First-principles data

At the rev-vdW-DF2 level, solid Zr(C11H19O4)2(NEt2)2 (C11H19O4 has SMILES CC(C)(C)OC(=O)C=C([O-])OC(C)(C)C) (molecular crystal, space group P-1, 4 formula units per primitive cell, hypothetical packing copied from the Hf analogue, an ordered model of a disordered crystal) shows a mean Zr-O bond length of 2.182 Å, a mean Zr-N bond length of 2.081 Å, a shortest intermolecular O-H contact of 2.32 Å, a shortest intermolecular C-H contact of 2.64 Å and a shortest intermolecular H-H contact of 2.18 Å.